{"formula": "AgAuSe", "sg": "P2₁", "xc": "r2SCAN+rVV10", "1D u_rms(Ag) at 298 K [Å]": 0.158, "1D u_rms(Au) at 298 K [Å]": 0.136, "1D u_rms(Se) at 298 K [Å]": 0.133}